Calculated properties

formula & space group & case & method & remark & result \\
\hline
V$_3$WRu$_2$ & Cmmm, No. 65 & (010)-oriented surface, 6.4 Å thick film & HSEsol & - & electronic density of states near the Fermi level (within about 0.2 eV) 0.856 states/eV per atom \\
TaIr$_2$ & - & (010) slab, ca. 12 Å thick, outermost iridium exchanged for rhodium & PBEsol & - & electronic density of states near the Fermi level (within about 0.2 eV) 0.564 states/eV per atom \\
Mg4AuCu & I422 & neutral Mg-on-Cu antisite, 48-atom cell & PBEsol & - & electronic density of states near the Fermi level (within about 0.4 eV) 0.352 states/eV per atom \\
Rb$_2$NiSb$_2$ & Cmcm, No. 63 & (100)-oriented surface, 11.0 Å thick film & HISS+SOC & doubtful: the gap is so narrow that the bands may be crossed or inverted & computed min. direct gap 0.298 eV \\
silver tricyanomethanide & Ima2, No. 46 & In$_{Ag}$ defect, site fraction 1/4 & HSE06+D3(BJ) & - & computed max. energy gap near E$_F$ 3.803 eV; computed HOMO-LUMO energy gap ΔE$_{HL}$ 3.803 eV \\
Rb4SSe & P4/mmm & (101) surface, 4.5 Å film & HSE06 & - & surface energy 0.15 J/m² \\
NaP4N7 & C2/c & Sn substituting for P (site 1 of 2), 1 in 16 & DSH & - & computed HOMO-LUMO energy gap ΔE$_{HL}$ 3.600 eV; net spin magnetization integrated over the cell 1 μ_B; maximum local spin moment 0.535 μ_B \\
CrPt$_9$Ga$_2$ & P4/mmm, No. 123 & - & r2SCAN & - & a 3.911 Å; unit cell dimension c 11.68 Å \\